Calculated properties

We ran DFT (PBEsol) on BaLuCuFeO5 (space group P4mm) (+1.5% uniaxial strain along [110]) (remark: not the ground state) and found that its density of states within about 0.2 eV of the Fermi energy is 0.255 states/eV per atom, its spin polarisation in the vicinity of the Fermi level is -6.85 %, its maximum atom-resolved spin moment is 3.412 Bohr magnetons, its energy relative to the unstrained structure is 2.346 meV/atom and its tension-positive uniaxial stress is 4.131 GPa.